crystal & system & functional & result & measured \\
\hline
CsCl-type strontium monoxide & - & DFT (r2SCAN) & relative energy (rocksalt phase = 0) 384.3 meV per atom & - \\
tetragonal zirconium oxide & -2% (100) biaxial strain & hybrid DFT (HSE06) & computed Eg (direct) 5.723 eV & ZrO2 (tetragonal, P42/nmc): smallest direct gap = 5.87 eV (film, nanostructure, 5 nm layers in Al2O3 nanolaminate, Al2O3 absorption subtracted, optical transmission and reflection) \\